First-principles data

When the titanium selenide TiSe$_5$ (Cmcm, #63) is calculated with r2SCAN+D4, the volume is 24.6 Å³/atom.